Calculated properties

crystal & system & theory & remark & result \\
\hline
W(CO)$_{6}$ on fluorinated anatase TiO$_{2}$(101) (5.2 terminal and 5.2 bridging F per nm²) & adsorbed as the whole molecule, 0.86 per square nanometre & r²SCAN+rVV10 & the gap nearly closes, so it's sensitive to the cell and method & adsorbate charge state from Bader charge analysis (net charge, electron gain negative) 0.03 e; shift in the local vacuum level above the surface upon adsorption -0.18 eV \\
amorphous HfO2 on amorphous SiO2 & added F atom (bonded to 1 Si at 1.63 Å and 1 Hf at 2.34 Å with an angle of 124°; 0.1 Å into the amorphous HfO2 from the interface) at an O vacancy with added 2 F (charge 0; 0.5 Å into the amorphous HfO2 from the interface) in a stack & HSE06 ΔSCF & atoms' shifts narrowly missed their lab check; one small model of the interface; includes a wider rearrangement of the stack & F 1s core-level binding energy referenced to the a-HfO$_{2}$ VBM (calibrated against one experimental line) 684.88 eV \\
Ir(CH$_{2}$CHCH$_{2}$)(CO)$_{3}$* → Ir(CH$_{2}$CHCH)(CO)$_{3}$* + H* on Ir(111) already carrying 3.1 × 10¹⁴ CH$_{2}$CHCH$_{2}$/cm² & lateral cell area: 1.61 nm² & rev-vdW-DF2 & this method missed its lab check on clean surfaces' barriers; the barrier may be far too high, as the path may not begin at the reactant's lowest pose; it binds differently on the clean surface & coverage-induced shift of the transition-state energy from its clean-surface value, both relative to the gas phase 0.99 eV \\
amorphous Al$_{2}$O$_{3}$ with an amorphous ZrO$_{2}$ overlayer & O atom (bonded to 3 Zr at 2.06 to 2.11 Å; 3.5 Å from the defect's centre; 4.9 Å into the amorphous ZrO2 from the interface) at interstitial H (charge +1; 5.1 Å into the amorphous ZrO2 from the interface) in a stack & PBEsol ΔSCF on HSE06 geometries & atoms' shifts narrowly missed their lab check; one small model of the interface; includes a wider rearrangement of the stack & O 1s binding energy shift relative to the average inside the defect-free amorphous ZrO$_{2}$ 0.11 eV; O 1s initial-state shift with respect to the average binding energy in the interior of the amorphous ZrO$_{2}$ without the defect 0.07 eV; screening contribution to the O 1s binding-energy shift with respect to the average inside the a-ZrO$_{2}$ without the defect 0.04 eV \\
rock-salt MgO with 1 B for Mg and 1 Li for Mg in 16 formula units & lowest arrangement found, stress-free, space group Cm, pseudocubic axes a ≤ b ≤ c & PBEsol on r²SCAN+rVV10 geometries & not checked against measurements & mean Mg Born charge Z* parallel to a 1.97 e; average Born effective charge of Mg along the b axis 1.97 e; site-averaged BEC of Mg along c 1.96 e; mean B Born charge Z* parallel to a 2.30 e; average Born effective charge of B along the b axis 2.30 e; site-averaged BEC of B along c 2.32 e \\
ferroelectric orthorhombic HfO$_{2}$ & $\mathrm{v_{O}}$-$\mathrm{Si_{Hf}}$ complex, charge -1, spin 1/2, on the O site with 3 Hf at a mean 2.10 Å, about C1 symmetry, nucleus: O with 1 Si at 1.75 Å and 2 Hf at 2.08 to 2.24 Å, 1.75 Å from the atom with the most spin & r²SCAN on HSE06 geometries & the electron may be partly the host's own; in a test radical the isotropic part was over 25% off the all-electron value & ¹⁷O hyperfine coupling (A$_{xx}$ + A$_{yy}$ + A$_{zz}$)/3 -20.6 MHz; anisotropic part b of the ¹⁷O hyperfine interaction (A∥ = a$_{iso}$ + 2b) -5.40 MHz \\
Ru(0001), with a full layer of H in fcc hollows & Si atom (in C8H22N2Si; bonded to H and 2 N, and to 2 Ru of the surface) of reacted SiH2(NHtBu)2 (turned into C8H23N2Si (with H from the slab, on Ru)), coverage 0.63 per nm² & RPBE ΔSCF on r²SCAN+rVV10 geometries & not checked against measurements; other products may be lower & core-level Si 2p3/2 binding-energy shift (relative to Si bonded to 2 H and 2 N in gaseous SiH2(NHtBu)2, after adding the adsorbate-free surface's work function) -0.12 eV \\
low-cristobalite SiO$_{2}$(101) (single-silanol coverage: 4.9 nm⁻²) & band of the torsion of SeH bonded to Hf (one mode per cell) at the reacting site after the step O-HfCl3* + H2Se → O-HfCl2(SeH)* + HCl (earlier: HfCl4 binds at O-H and loses Cl as HCl), A$_{cell}$ = 1.6 nm² & r²SCAN+rVV10 & the product may have lower forms; less sure, as it couples to atoms that were held & contrib. of named motion to band 70 % \\
hydroxylated monoclinic ZrO2(-111), with 4.5 bridging OH per nm² & band of the O-H stretch of hydrogen-bonded OH bonded to two Zr (one mode per cell) at the reacting site after the step O-H* + HfCl4 → O-HfCl3* + HCl, 1.3 nm² cell & r²SCAN+rVV10 & such values missed their lab check in r2SCAN+rVV10; the product may have lower forms & harmonic vibrational wavenumber ν̃ 3669 cm⁻¹; ν̃_harm with H replaced by ²H 2671 cm⁻¹ \\
pristine GaAs(110) & C atom (bonded to H, 2 C and Co; one of 5 alike) of intact adsorbed CoCp(CO)2, 0.74 nm⁻² coverage & r²SCAN+rVV10 & - & C–H bond length 1.08 Å; smallest bond length d(C–C) 1.40 Å; longest C–C bond length 1.44 Å; C–Co bond length 2.10 Å; height z (z = 0 at the top heavy atom of the adsorbate-free surface) 3.8 Å \\
adsorbate-free CoSi$_{2}$(111) cut to expose an intact Si-Co-Si sandwich layer & surface Si atom (bonded to 4 Co and 2 Si, and to P of the adsorbate; 1.5 Å below the adsorbate-free surface's top heavy atom) beside reacted PCl3 (split into P (on Co and Si), 2 × Cl (on Si) and Cl (on Co and Si)), 0.91 nm⁻² coverage & r²SCAN on r²SCAN+rVV10 geometries & other products may be lower & Bader effective charge of silicon in the ground state 0.71 e; Bader charge on core-ionised Si, counting the hole's positive charge -0.39 e \\
hydroxylated α-Al2O3(0001), with 15.3 bridging OH per nm² & band of the symmetric Al-C stretch of CH3 bonded to Al (3 modes per cell) at the reacting site after the step O-SiMe3* + Al2Me6 → O-Al2Me5* + SiMe4 (earlier: SiMe3(NMe2) binds at O-H and loses NMe2 as HNMe2), 1.4 nm² cell & r²SCAN+rVV10 & the product may have lower forms & average length of the bonds undergoing the stretching vibration 1.983 Å; k$_{∥}$ (Cartesian, interatomic, along the bond) 10.7 eV/Å² \\
amorphous InGaZnO$_{4}$ surface with 6.9 OH groups per nm² & band of the O-H stretch of hydrogen-bonded OH bonded to Ga and In (one mode per cell) at the reacting site after the step O-H* + O-MoO2Cl* → (O)2MoO2* + HCl (earlier: MoO2Cl2 binds at O-H and loses Cl as HCl), A$_{cell}$ = 1.2 nm² & rev-vdW-DF2 & one small patch, and a learned potential made the glass; the product may have lower forms & average length of the bonds undergoing the stretching vibration 0.994 Å \\
second intermediate in the aqueous oxidation of the Si-C bond of SiF3-CH2SiH3 (a cluster model of SiC or SiCO) by H2O2 with F⁻ & 3 further explicit waters, etchant at 1 mol/L, its parts already together, multistep oxidation; at this point: adduct & ωB97M-V/SMD//B3LYP-D4 & - & Si-C Wiberg bond order (bond to the leaving group) 0.67; IAO partial charge of the central Si 1.86 e; net atomic charge of the leaving C from IAO population analysis -1.10 e; Si-O Wiberg bond order (new bond) 0.48 \\
amorphous In-Ga-Zn oxide (In:Ga:Zn = 3:2:1) & O atom (bonded to 2 Ga and 1 Zn; 3.63 Å from the defect) at interstitial H (charge -1; as a hydroxyl; nearest metals Zn at 2.4 Å, Ga at 2.4 Å, Ga at 2.5 Å, Ga at 2.7 Å and In at 2.9 Å) & r2SCAN & such values missed their lab check; a learned potential made the glass; metals trap two of the electrons, and in HSE06 such forms are almost never as stable as charge +1; includes a lasting rearrangement of the glass & ¹⁷O C_Q 5.13 MHz; electric-field-gradient (EFG) asymmetry η 0.44 \\
decomposition of surface-bound MoF$_{6}$ to surface-bound MoF$_{5}$ and F on Mo(321) with 10.8 coadsorbed O atoms per nm² & lateral cell area: 1.11 nm² & harmonic transition-state theory on optB88-vdW//rev-vdW-DF2 & the same calculation in rev-vdW-DF2 missed its lab check on clean surfaces' barriers; the layer rearranges into a higher form than its reference, and a lower one may exist; it may split as it lands; may be too fast, as any rise to the separated fragments isn't counted; further bonds break past the saddle & decadic logarithm of the forward rate coefficient in s⁻¹ at 200 °C 9.3; decadic logarithm of the forward rate coefficient in s⁻¹ at 300 °C 9.8; decadic logarithm of the forward rate coefficient in s⁻¹ at 400 °C 10.2 \\